DFT results

## NiPdB₂ (No. 31)
DFT (PBEsol) results
electrical resistivity at 300 K: 25.9 μΩ cm

## SnRh₃Sr₂ (No. 166)
DFT (r2SCAN) results
electrical resistivity at 300 K: 33.3 μΩ cm

## RhIr₃ (No. 123)
DFT (r2SCAN) results
electrical resistivity at 300 K: 5.7 μΩ cm

## Zn₂Au₃Ta (No. 123)
DFT (PBEsol) results
electrical resistivity at 300 K: 11.1 μΩ cm

## RuAl7 (P4/mmm)
DFT (PBEsol) results
electrical resistivity at 300 K: 12.7 μΩ cm

## IrCoAl2 (Fm-3m)
DFT (r2SCAN) results
electrical resistivity at 300 K: 4.4 μΩ cm

## CoNb₂ (No. 140)
DFT (PBEsol) results
electrical resistivity at 300 K: 40.7 μΩ cm

## Ni₂TaHf₃ (No. 42)
DFT (PBEsol) results
electrical resistivity at 300 K: 59.0 μΩ cm

## CuAuSrSi₂ (No. 119)
DFT (r2SCAN) results
electrical resistivity at 300 K: 13.5 μΩ cm

## Zr₂BS MAX phase
DFT (r2SCAN) results
electrical resistivity at 300 K: 28.4 μΩ cm

## Pd₃Nb (No. 194)
DFT (r2SCAN) results
electrical resistivity at 300 K: 24.2 μΩ cm

## In₃AuCo (No. 156), under 6 GPa pressure
DFT (r2SCAN) results
electrical resistivity at 300 K: 9.0 μΩ cm

## Al₃AgTi₂ (No. 65)
DFT (r2SCAN) results
electrical resistivity at 300 K: 17.5 μΩ cm

## palladium silicide (No. 71)
DFT (PBEsol) results
electrical resistivity at 300 K: 8.0 μΩ cm
experiment: Pd2Si (P-62m): resistivity = 30 μΩ cm

## SrPtGe2 (R-3m)
DFT (PBEsol) results
electrical resistivity at 300 K: 22.6 μΩ cm

## Al₃AuRh₂Zr₃ (No. 189)
DFT (r2SCAN) results
electrical resistivity at 300 K: 30.6 μΩ cm

## CuLaAg (No. 129)
DFT (r2SCAN) results
electrical resistivity at 300 K: 54.4 μΩ cm

## Ta (Pm-3n)
DFT (PBEsol) results
electrical resistivity at 300 K: 82.3 μΩ cm
experiment: Ta (Im-3m): resistivity = 13.4 μΩ cm (293 K)

## Al₅Cu₄Ru (No. 83)
DFT (r2SCAN) results
electrical resistivity at 300 K: 11.9 μΩ cm

## PdIn (P6/mmm)
DFT (PBEsol) results
electrical resistivity at 300 K: 9.6 μΩ cm

## RuW (No. 2)
DFT (PBEsol) results
remark: doubtful: it relaxed to a cell whose proportions differ from the given one's by over 8%
electrical resistivity at 300 K: 18.3 μΩ cm

## alpha-Ti (P63/mmc), -2.4% uniaxial strain along [1-100], other dimensions held
DFT (r2SCAN) results
electrical resistivity at 300 K: 45.8 μΩ cm
experiment: unstrained Ti (α, hcp, P63/mmc): resistivity = 42 μΩ cm (293 K)

## ZnNbTi₂ (No. 225)
DFT (PBEsol) results
electrical resistivity at 300 K: 44.9 μΩ cm

## δ-titanium nitride
DFT (PBEsol) results
electrical resistivity at 300 K: 14.1 μΩ cm
experiment: resistivity = 22 μΩ cm (NaCl type)